Cd2 Hg2 S3 Se1 [C2, no. 5] was studied in TPSS (remark: doubtful: it includes the strain energy of another functional's geometry), where its formation energy per atom equals -0.36 eV/atom.

Al1 As1 Ga3 N3 [Cm, no. 8] was studied in DFT-PBEsol, where its formation energy per atom equals -0.39 eV/atom.

Nb4Rh4BiSb3 [P-43m] was studied in DFT-HSE06, where its formation energy per atom equals -0.49 eV/atom.

Within DFT-r2SCAN, Cd3ZnSTe3 [P3m1] is found to have a formation energy per atom of -0.59 eV/atom.

Within DFT-r2SCAN, Au1 Cl6 Cu1 [R-3, no. 148] is found to have a formation energy per atom of -0.37 eV/atom.

CsRbLi2SnSe4 [P2] was studied in r²SCAN+D3(BJ), where its formation energy per atom equals -1.21 eV/atom.

Ga6 S1 Se5 [P3m1, no. 156] was studied in PET-OMAD-S+D3(BJ) (machine-learned potential), where its formation energy per atom equals -0.55 eV/atom.

C1 Hf2 N2 Ta2 [Imm2, no. 44] was studied in DFT-PBEsol, where its formation energy per atom equals -1.15 eV/atom.

As measured, Ni3 Sb1 (δ, Pmmn) has a formation enthalpy of -75.3 kJ/mol, or -0.195 eV/atom. Ni3 Sb1 [P6_3/mmc, no. 194] was studied in DFT-PBEsol, where its formation energy per atom equals -0.17 eV/atom.

Within DFT-r2SCAN, Cd2 Mg1 S2 Se1 [Imm2, no. 44] is found to have a formation energy per atom of -1.06 eV/atom.

Al1 Cu2 In1 Ni2 Ti2 [P-4m2, no. 115] was studied in PET-OMat-S (machine-learned potential), where its formation energy per atom equals -0.37 eV/atom.

Within DFT-PBEsol, Au1 Li1 [Pmma, no. 51] is found to have a formation energy per atom of -0.50 eV/atom.